Computed values

With the learned potential PET-MAD, at its own relaxed structure and not DFT's, we obtain for hexagonal Sr2I3 (space group P63mc) a volume in a learned potential, at its own relaxed structure of 39.43 Å³ per atom, a formation energy in a learned potential, at its own relaxed structures of -1.744 eV per atom and an energy above rivals in a learned potential, at its own relaxed structures of 27 meV per atom.
With r2SCAN+D4, we obtain for monoclinic HSI (space group P21) a formation energy of 0.0 eV/atom.